Simulation summary

According to r2SCAN+rVV10, KTa2NbO8 in Cmcm has a magnetic moment per atom of 0.00 Bohr magnetons per atom.

According to r2SCAN, KBBF (KBe2(BO3)F2) in P321 has a magnetic moment per atom of 0.00 Bohr magnetons per atom.

At the r2SCAN level, V4WGaC4 in P-6m2 shows a magnetic moment per atom of 0.00 Bohr magnetons per atom.

At the r2SCAN level, ThFeCo4 in P-6m2 shows a magnetic moment per atom of 1.38 Bohr magnetons per atom.

At the r2SCAN+U+rVV10 level, V2O2(SO4)3 in C2 shows a magnetic moment per atom of 0.00 Bohr magnetons per atom.

According to r2SCAN+D4, lithium selenide (Li2Se) in P63/mmc has a magnetic moment per atom of 0.00 Bohr magnetons per atom.

According to r2SCAN, Ba2Ti2Nb3O9 in P4/mmm has a magnetic moment per atom of 0.00 Bohr magnetons per atom.

At the PBE level, AgMnO2 in C2/m shows a magnetic moment per atom of 0.00 Bohr magnetons per atom.

At the r2SCAN+D4 level, Pt5C2O2Cl10 in P1 shows a magnetic moment per atom of 0.00 Bohr magnetons per atom.

According to r2SCAN, Sr2ScNbO6 in P21/c has a magnetic moment per atom of 0.00 Bohr magnetons per atom.

At the r2SCAN+rVV10 level, (As4S4)(NH3)2 in C2 shows a magnetic moment per atom of 0.00 Bohr magnetons per atom.

According to r2SCAN, URe3B2 in P6/mmm has a magnetic moment per atom of 0.25 Bohr magnetons per atom.

At the PBE level, BaAgBi in P63/mmc shows a magnetic moment per atom of 0.00 Bohr magnetons per atom.

According to r2SCAN+U, AgMnF3 in C2/m (remark: the magnetic order is undecided) has a magnetic moment per atom of 0.00 Bohr magnetons per atom.

At the PBE level, SrSiB2O6 in C2/c shows a magnetic moment per atom of 0.00 Bohr magnetons per atom.

According to r2SCAN, Ba3Ir(CN)3 in P-6 has a magnetic moment per atom of 0.09 Bohr magnetons per atom.

At the r2SCAN level, Li2TiCl4 in Imma shows a magnetic moment per atom of 0.00 Bohr magnetons per atom.

According to HSE06, HfZrI6 in P31m has a magnetic moment per atom of 0.00 Bohr magnetons per atom.

According to r2SCAN, Sr3Zn6Ga2Ge4 in I4/mmm has a magnetic moment per atom of 0.00 Bohr magnetons per atom.

According to r2SCAN, Fe7Rh2Ga in P4/mmm has a magnetic moment per atom of 2.03 Bohr magnetons per atom.

According to r2SCAN+rVV10, Sr2BiTaO6 in P21/c has a magnetic moment per atom of 0.00 Bohr magnetons per atom.

At the PBE level, BaNiBN in P4/nmm shows a magnetic moment per atom of 0.00 Bohr magnetons per atom.

According to r2SCAN, SrBe2(BO3)(PO4) in Pc has a magnetic moment per atom of 0.00 Bohr magnetons per atom.

At the r2SCAN level, RuOsTe4 in P2/m shows a magnetic moment per atom of 0.00 Bohr magnetons per atom.

At the r2SCAN+U+rVV10 level, MgMnCl4 in R-3m (remark: the magnetic order is undecided) shows a magnetic moment per atom of 0.83 Bohr magnetons per atom.

At the r2SCAN level, TaMoO4 in C2/m shows a magnetic moment per atom of 0.00 Bohr magnetons per atom.

At the r2SCAN level, Sc3NbFe2Si4 in Cm shows a magnetic moment per atom of 0.00 Bohr magnetons per atom.

At the r2SCAN+rVV10 level, LuAuTe2 in P3m1 shows a magnetic moment per atom of 0.00 Bohr magnetons per atom.

At the PBE level, Li6CoAl3 in P4mm shows a magnetic moment per atom of 0.05 Bohr magnetons per atom.

At the r2SCAN level, LaMnGa3 in I4mm shows a magnetic moment per atom of 0.79 Bohr magnetons per atom.

According to r2SCAN, Na2TlBi in Fm-3m has a magnetic moment per atom of 0.00 Bohr magnetons per atom.

At the r2SCAN level, KBaMn4P4 in P4/mmm shows a magnetic moment per atom of 0.00 Bohr magnetons per atom.